Simulation summary

trigonal RuNi₂Si₆ (P-3m1) | PET-OMat-S (machine-learned potential) | lowest optical phonon at the zone centre (negative if imaginary): 65.01 cm⁻¹
tetragonal MnFeTe₂ (P-4m2) | DFT-LDA | lowest optical phonon at the zone centre (negative if imaginary): 88.72 cm⁻¹
rhombohedral InGaS₂ (R3m) | PBE+D3(BJ) | lowest optical phonon at the zone centre (negative if imaginary): 56.22 cm⁻¹
In2PSb (P3m1) | PET-OMat-S (machine-learned potential) | lowest optical phonon at the zone centre (negative if imaginary): 32.03 cm⁻¹
rhombohedral Ag₂Al₅ (R-3m) | SevenNet-0 (machine-learned potential) | lowest optical phonon at the zone centre (negative if imaginary): 43.13 cm⁻¹
In2CTe (R3m) | PET-MAD-S 1.6 (machine-learned potential) | lowest optical phonon at the zone centre (negative if imaginary): 60.82 cm⁻¹
monoclinic TiSn₃S₇Se (Cm) | PET-OMat-S+D3(BJ) (machine-learned potential) | lowest optical phonon at the zone centre (negative if imaginary): 58.56 cm⁻¹
In3Al2As2Sb3 (Imm2) | GGA-PBE | lowest optical phonon at the zone centre (negative if imaginary): 36.75 cm⁻¹
rhombohedral Bi₄Te₂Se (R-3m) | GGA-PBEsol | lowest optical phonon at the zone centre (negative if imaginary): 26.53 cm⁻¹
trigonal ScInAlN₃ (P3m1) | GGA-PBE | lowest optical phonon at the zone centre (negative if imaginary): 125.0 cm⁻¹ | mean electronic relative permittivity: 8.273 | long-wavelength refractive index (mean over directions): 2.876 | birefringence (extraordinary less ordinary index): 0.005
trigonal NiCuAl (P3m1) | GGA-PBE | lowest optical phonon at the zone centre (negative if imaginary): 105.0 cm⁻¹
rhombohedral Hg₄ZnS₅ (R3m) | MACE-MPA-0 (machine-learned potential) | lowest optical phonon at the zone centre (negative if imaginary): 20.66 cm⁻¹
Co3Ni (P4/mmm) | MEAM (force field) | lowest optical phonon at the zone centre (negative if imaginary): 147.5 cm⁻¹
monoclinic WMoSi₄ (C2/m) | GGA-PBEsol | lowest optical phonon at the zone centre (negative if imaginary): 163.5 cm⁻¹
tetragonal HfTaNbC₃ (I4mm) | GGA-PBE | lowest optical phonon at the zone centre (negative if imaginary): 139.8 cm⁻¹
orthorhombic WMoN₂ (Pnnm) | PET-OMAD-S (machine-learned potential) | lowest optical phonon at the zone centre (negative if imaginary): -150.9 cm⁻¹
tetragonal LaB₅C (P4mm) | GGA-PBE | lowest optical phonon at the zone centre (negative if imaginary): 179.0 cm⁻¹
rhombohedral cadmium tin phosphide (R3m) | GGA-PBEsol | lowest optical phonon at the zone centre (negative if imaginary): 48.43 cm⁻¹
InGa2Sb3 (I-4m2) | DFT-LDA | lowest optical phonon at the zone centre (negative if imaginary): 41.92 cm⁻¹
orthorhombic In₂SeS (Pmn2₁) | PET-OMat-S (machine-learned potential) | lowest optical phonon at the zone centre (negative if imaginary): 35.05 cm⁻¹
Ga4AlP5 (R3m) | DFT-LDA | lowest optical phonon at the zone centre (negative if imaginary): 57.46 cm⁻¹
monoclinic BiSb₃SeTe₅ (Cm) | GGA-PBE | lowest optical phonon at the zone centre (negative if imaginary): 33.25 cm⁻¹
monoclinic In₄N₃Cl₃ (Cm) | PET-OMat-S (machine-learned potential) | lowest optical phonon at the zone centre (negative if imaginary): 38.25 cm⁻¹
trigonal FeCoNi (P3m1) | EAM (force field) | lowest optical phonon at the zone centre (negative if imaginary): 101.3 cm⁻¹
tetragonal Ni₃Zn₂Ga (P4/mmm) | GGA-PBE | lowest optical phonon at the zone centre (negative if imaginary): 108.0 cm⁻¹
rhombohedral CdInAlO₄ (R3m) | SevenNet-l3i5 (machine-learned potential) | lowest optical phonon at the zone centre (negative if imaginary): 69.54 cm⁻¹
monoclinic CoCu (P2/m) | MEAM (force field) | lowest optical phonon at the zone centre (negative if imaginary): 114.3 cm⁻¹
orthorhombic HfSnS₄ (Imma) | PET-MAD-S 1.6 (machine-learned potential) | lowest optical phonon at the zone centre (negative if imaginary): 49.63 cm⁻¹
rhombohedral AgCuBr₂ (R3m) | PET-MAD-S 1.6 (machine-learned potential) | lowest optical phonon at the zone centre (negative if imaginary): 21.51 cm⁻¹
tetragonal In₃P₂As (I4/mmm) | PET-MAD-S 1.6 (machine-learned potential) | lowest optical phonon at the zone centre (negative if imaginary): 45.30 cm⁻¹
Hf2TiC3 (I4/mmm) | SevenNet-0 (machine-learned potential) | lowest optical phonon at the zone centre (negative if imaginary): 112.0 cm⁻¹
CdHgZn3S5 (R3m) | GGA-PBEsol | lowest optical phonon at the zone centre (negative if imaginary): 26.34 cm⁻¹